First-principles data

Calculations on a-TaTiWOx (Ta:Ti:W = 48:26:26) with r2SCAN+rVV10 (remark: a learned potential made the glass) yield a harmonic c_V at 100 K of 0.147 J g⁻¹ K⁻¹, a harmonic c_V at 150 K of 0.216 J g⁻¹ K⁻¹, a harmonic c_V at 200 K of 0.269 J g⁻¹ K⁻¹, a harmonic c_V at 250 K of 0.309 J g⁻¹ K⁻¹, a harmonic c_V at room temperature of 0.340 J g⁻¹ K⁻¹ and a harmonic c_V at 400 K of 0.382 J g⁻¹ K⁻¹.
Calculations on a-Si–Sb–Te (25 at.% Si, 7 at.% Sb and 68 at.% Te) with r2SCAN+rVV10 (remark: a learned potential made the glass) yield a harmonic c_V at 100 K of 0.171 J g⁻¹ K⁻¹, a harmonic c_V at 150 K of 0.198 J g⁻¹ K⁻¹, a harmonic c_V at 200 K of 0.214 J g⁻¹ K⁻¹, a harmonic c_V at 250 K of 0.223 J g⁻¹ K⁻¹, a harmonic c_V at room temperature of 0.229 J g⁻¹ K⁻¹ and a harmonic c_V at 400 K of 0.235 J g⁻¹ K⁻¹.
With r2SCAN+rVV10, we obtain for a-Ge–Te–Se (35 at.% Ge, 46 at.% Te and 19 at.% Se) (remark: a learned potential made the glass) a harmonic c_V at 100 K of 0.190 J g⁻¹ K⁻¹, a harmonic c_V at 150 K of 0.218 J g⁻¹ K⁻¹, a harmonic c_V at 200 K of 0.231 J g⁻¹ K⁻¹, a harmonic c_V at 250 K of 0.238 J g⁻¹ K⁻¹, a harmonic c_V at room temperature of 0.242 J g⁻¹ K⁻¹ and a harmonic c_V at 400 K of 0.246 J g⁻¹ K⁻¹.
With DFT-r2SCAN, we obtain for amorphous Ni38Co30Fe20B12 (remark: a learned potential made the glass; some cells are partly ordered) a harmonic c_V at 500 K of 0.454 J g⁻¹ K⁻¹ and a harmonic c_V at 600 K of 0.460 J g⁻¹ K⁻¹.
Calculations on amorphous Hf50Zr27Al13Nb10 oxide with r2SCAN+rVV10 (remark: a learned potential made the glass) yield a harmonic c_V at 500 K of 0.415 J g⁻¹ K⁻¹ and a harmonic c_V at 600 K of 0.430 J g⁻¹ K⁻¹.
With r2SCAN+rVV10, we obtain for a-As–Se (31 at.% As and 69 at.% Se) (remark: a learned potential made the glass) a harmonic c_V at 500 K of 0.315 J g⁻¹ K⁻¹ and a harmonic c_V at 600 K of 0.317 J g⁻¹ K⁻¹.
With r2SCAN+rVV10, we obtain for a-Zn-In-O (cation ratio Zn:In = 74:26) (remark: a learned potential made the glass) a harmonic c_V at 100 K of 0.214 J g⁻¹ K⁻¹, a harmonic c_V at 150 K of 0.302 J g⁻¹ K⁻¹, a harmonic c_V at 200 K of 0.367 J g⁻¹ K⁻¹, a harmonic c_V at 250 K of 0.414 J g⁻¹ K⁻¹, a harmonic c_V at room temperature of 0.446 J g⁻¹ K⁻¹ and a harmonic c_V at 400 K of 0.486 J g⁻¹ K⁻¹.
Calculations on amorphous Ni80Pd20 with DFT-r2SCAN (remark: a learned potential made the glass) yield a harmonic c_V at 100 K of 0.218 J g⁻¹ K⁻¹, a harmonic c_V at 150 K of 0.283 J g⁻¹ K⁻¹, a harmonic c_V at 200 K of 0.314 J g⁻¹ K⁻¹, a harmonic c_V at 250 K of 0.331 J g⁻¹ K⁻¹, a harmonic c_V at room temperature of 0.341 J g⁻¹ K⁻¹ and a harmonic c_V at 400 K of 0.351 J g⁻¹ K⁻¹.